rev-vdW-DF2 run on elementary step Co(PF₃)* + * → Co* + PF₃* on CoSi(100) (Co/Si termination) finished: Co-P distance in the transition state (breaking bond) = 3.86 Å, magnitude of the transition state's imaginary frequency (rigid slab) = 72 cm-1, net Bader charge on the adsorbate in the transition state = 0.05 e, zero-point correction to the forward barrier = -0.01 eV